Computed values

Formula; System; Method; Remark; IP [eV]
germanium selenide; two-dimensional crystal, uniaxially strained in-plane by -0.8%, normal to a shortest lattice vector; optB88-vdW; doubtful; 6.26
Si3H; two-dimensional crystal, biaxial in-plane strain ε = -2%; DFT-HSE06; -; 4.78